| Compound | Symmetry | Case | Theory | Remark | Result | lab value |
|---|---|---|---|---|---|---|
| K2CuSbCl6 | Fm-3m | - | revPBE | - | calculated Eg^dir 1.769 eV | - |
| cubic gallium nitride | - | +0.75% biaxial strain in the (001) plane | GW (G0W0 from PBE) | - | calculated E_gap 2.51 eV | unstrained GaN (zincblende, F-43m): band gap = 3.3 eV (0 K) |
| Nd2CoO4 | Fmmm | - | DFT (PBEsol) | not the ground state | calculated E_gap 0.00 eV | - |
| In7P6As | #44 | - | DFT (PBEsol) | - | calculated Eg^dir 0.152 eV | - |
| Al2Cu | #164 | +1.5% uniaxial strain along [1-100] | EAM (force field) | doubtful: it relaxed to a cell whose proportions differ from the given one's by over 8% | lowest optical-branch frequency at the BZ center (negative for an imaginary mode) 138.6 cm^-1 | - |
| lithium magnesium nitride | #62 | - | DFT (PBEsol) | - | atomic volume 10.3 A^3/atom | - |
| SnSi7C8 | #8 | -1.5% uniaxial strain along [001] | DFT (PBE) | - | direction-averaged hole mass mh (harmonic mean) 0.758 mₑ; E(ε) − E(0) 3.261 meV atom⁻¹; uniaxial stress (+ tensile, − compressive) -6.197 GPa | - |
| Ba2TiPbO6 | #123 | - | SevenNet-0 (machine-learned potential) | - | atomic volume 14.8 A^3/atom | - |
| wurtzite MgO | P63mc | - | DFT (PBE) | - | lattice parameter a 3.312 Å; c 5.112 Å; crystal density 2.756 g/cm^3; ⟨dNN⟩ 1.990 Å; smallest separation between any magnesium atom and another atom 1.990 Å | MgO (Fm-3m): density = 3.58 g/cm³ (Irtran 5) |
| PbSi4C5 | #82 | - | PET-MAD-S 1.6 (machine-learned potential) | - | Voigt–Reuss–Hill shear modulus 147.5 GPa; polycrystalline Young's modulus (Hill) 354.0 GPa; elastic tensor component C11 361.1 GPa; elastic tensor component C12 95.77 GPa; elastic tensor component C13 129.9 GPa; elastic tensor component C33 335.4 GPa | - |
| HfNiSn | F-43m | on the lattice of HfPdSn | DFT-LDA | - | calculated E_gap 0.33 eV | HfNiSn (half-Heusler, F-43m): band gap = 0.22 eV (approximate, undoped) |
| Ca2SrTi3O9 | #38 | -3% uniaxial strain along [100] | PET-MAD-S 1.6 (machine-learned potential) | - | E(ε) − E(0) 8.285 meV atom⁻¹; uniaxial stress (+ tensile, − compressive) -7.352 GPa | - |
| VMoGeSi3 | #38 | at 1.5 GPa | r2SCAN meta-GGA | - | electronic density of states near the Fermi level (within about 0.2 eV) 0.343 states/eV per atom | - |
| Ti8Mo4CN3 | #164 | at 12 GPa | r2SCAN meta-GGA | - | relative volume variation -5.188 % | - |
| α-Bi2SeO5 | #39 | - | PBE+D3 | - | calculated E_gap 2.73 eV | - |
| TbMn4Co3O12 | Im-3 | - | PBE+U | - | lattice parameter a 7.433 Å | - |
| CSiO4 | #65 | - | DFT (PBE) | doubtful | effective mass of electrons 0.49 mₑ | - |
| Au3Cu | #221 | +1% biaxial strain in the (001) plane | DFT (PBE) | without LO-TO splitting | highest Γ-point phonon frequency 151 cm^-1 | - |
| La4Y2O9 | #146 | - | HSE06 hybrid DFT | - | calculated E_gap 5.50 eV | - |
| CuAu-ordered Ga2SbAs | - | +0.8% biaxial strain in the (100) plane | DFT (PBEsol) | - | lowest optical-branch frequency at the BZ center (negative for an imaginary mode) 60.02 cm^-1 | - |
| Lu2RuCoC2 | #47 | - | DFT (PBEsol) | - | crystal density 10.35 g/cm^3; ⟨dNN⟩ 2.023 Å; lattice parameter a 3.530 Å; unit cell dimension b 3.818 Å; c 6.357 Å; average Ru-site bond length (2 nearest neighbors) 1.909 Å | - |
| Hf3ZrO8 | #111 | -3% uniaxial strain along [001] | DFT (PBEsol) | doubtful: two programs disagree under PBEsol | direction-averaged hole mass mh (harmonic mean) 2.430 mₑ; E(ε) − E(0) 10.32 meV atom⁻¹; uniaxial stress (+ tensile, − compressive) -10.49 GPa | - |
| Pb3GeSn2 | #8 | - | r2SCAN meta-GGA | - | average Pb-site bond length (4 nearest neighbors) 2.919 Å | - |
| Sc2InAlO6 | #146 | at 6 GPa | r2SCAN meta-GGA | - | relative volume variation -2.867 % | - |